Simulation summary

CsBrF2 (R-3m), -1.5% biaxial strain in the (0001) plane; DFT-PBEsol; lowest zone-centre optic mode frequency (negative when imaginary): 68.58 cm⁻¹; average ε∞: 2.793; static refractive index n(0) averaged over directions: 1.671; optical birefringence (extraordinary minus ordinary): 0.223
ordered Sr0.25Ca0.75Ge (Cm), uniaxial strain ε = +2% along [100]; PET-OMAD-S (machine-learned potential); lowest zone-centre optic mode frequency (negative when imaginary): 79.53 cm⁻¹
CaScAu2Ga2 intermetallic (P-3m1), using the SrScAu2Ga2 cell parameters; DFT-HSE06; lowest zone-centre optic mode frequency (negative when imaginary): 58.36 cm⁻¹
Ba2Pd intermetallic (I4/mmm), using the Sr2Pd cell parameters; DFT-HSE06; lowest zone-centre optic mode frequency (negative when imaginary): 36.39 cm⁻¹
copper mercury indium selenide CuHg2InSe4 (Cm); DFT-PBEsol; lowest zone-centre optic mode frequency (negative when imaginary): 21.18 cm⁻¹
ordered GeS0.5Te1.5 (Cm), +1.6% biaxial strain parallel to (001), zero out-of-plane strain; r²SCAN+D3(BJ) (remark: doubtful: a control may not isolate what it is meant to, or may not be quite as described); lowest zone-centre optic mode frequency (negative when imaginary): 45.90 cm⁻¹
cadmium lanthanum vanadium oxide CdLa2VO6 (R-3); DFT-HSE06; lowest zone-centre optic mode frequency (negative when imaginary): -373.1 cm⁻¹
Ba2IrCu intermetallic (R3m), +1.5% equibiaxial strain in (0001); DFT-PBEsol; lowest zone-centre optic mode frequency (negative when imaginary): 57.49 cm⁻¹
titanium selenide Ti2Se (P6_3/mmc), -2.4% equibiaxial strain in (0001); SevenNet-l3i5 (machine-learned potential); lowest zone-centre optic mode frequency (negative when imaginary): 83.50 cm⁻¹
CaLaAsSe (R3m); DFT-r2SCAN; lowest zone-centre optic mode frequency (negative when imaginary): 104.2 cm⁻¹; average ε∞: 8.040; static refractive index n(0) averaged over directions: 2.836
ordered Hf0.5Zr0.5Co2 (F-43m); DFT-HSE06; lowest zone-centre optic mode frequency (negative when imaginary): 91.86 cm⁻¹
IrAsTe (P2_13); DFT-r2SCAN; lowest zone-centre optic mode frequency (negative when imaginary): 104.8 cm⁻¹; directionally averaged lattice thermal conductivity κL at 300 K: 19.61 W/m·K; lattice thermal conductivity (κxx + κyy + κzz)/3 at 300 K with one isotope per element: 20.21 W/m·K